Calculations on BiAsSe₃ (R3m) (at 2 GPa) with MACE-MPA-0+D3(BJ) (machine-learned potential) yield a mean atomic volume of 24.2 Å³ per atom. Calculations on RbSrCaO6I (R3) with DFT-PBEsol yield an electron effective mass of 0.60 m₀. Calculations on Ga₇InSe₆S₂ (P3m1) (-1% uniaxial strain along [11-20]) with HSE06+D3(BJ) yield a calculated electronic band gap of 1.78 eV. Calculations on Pt2NiAl3 (R3m) (+0.5% biaxial strain in the (11-20) plane) with DFT-r2SCAN yield a mean atomic volume of 16.5 Å³ per atom. With DFT (LDA), we obtain for Al₄In₂P₃As₃ (P3m1) a mean atomic volume of 22.8 Å³ per atom. With r2SCAN+D3(BJ), we obtain for RaAg₂SiS₄ (I-42m) (remark: without LO-TO splitting) a top zone-centre optical mode of 514 cm^-1. With HISS, we obtain for ZnMg₄Se₅ (R3m) (remark: without LO-TO splitting) a top zone-centre optical mode of 342 cm^-1. With AM05, we obtain for Cu3Au-type Cu₃Pt (+2.4% biaxial strain in the (001) plane) an electronic DOS in a window of about ±0.2 eV centered on the Fermi energy of 0.426 states/eV per atom, a ⟨vF⟩ of 6.147 10⁵ m/s, an E_strain of 4.951 meV per atom and a half-trace of the in-plane stress tensor (compression negative) of 2.564 GPa. With AM05, we obtain for Zn₂CdS₂Se (C222) (+1.5% biaxial strain in the (001) plane, other dimensions held) a calculated electronic band gap of 0.63 eV. Calculations on Pd₂WTi₃ (Cmmm) (at 3 GPa) with r2SCAN+SOC yield an electronic DOS in a window of about ±0.2 eV centered on the Fermi energy of 0.893 states/eV per atom. With PET-MAD-S 1.6 (machine-learned potential), we obtain for GaPtLaZn₂ (I4mm) an elastic stiffness c44 of 22.70 GPa, a ν_VRH of 0.402, a polycrystalline longitudinal elastic wave velocity vl of 3.580 km/s, a polycrystalline shear wave velocity of 1.450 km/s and an elastic-constant Debye temperature TD of 181.8 K. Calculations on MoMgN₂ (P6₃/mmc) (+2% uniaxial strain along [0001]) with DD-r2SCANH yield a calculated electronic band gap of 1.46 eV. With OFR2, we obtain for Cu3Au-type Ir₃Ti (+1% biaxial strain in the (001) plane) an electronic DOS in a window of about ±0.2 eV centered on the Fermi energy of 0.688 states/eV per atom, a ⟨vF⟩ of 4.753 10⁵ m/s, an E_strain of 3.949 meV per atom and a half-trace of the in-plane stress tensor (compression negative) of 4.556 GPa. With DFT-r2SCAN, we obtain for CaSrBaB₂O₆ (Cm) (remark: without LO-TO splitting) a top zone-centre optical mode of 1252 cm^-1. Calculations on Bi₂SnIn₂ (C2/m) (-0.5% biaxial strain in the (100) plane) with DFT-r2SCAN yield a half-trace of the in-plane stress tensor (compression negative) of -0.307 GPa. Calculations on Mg₃Ba₃AsN₂H₃ (R3) with DFT-PBEsol (remark: doubtful) yield a mean clamped-ion dielectric constant of 7.977 and a long-wavelength index of refraction (isotropic average) of 2.824.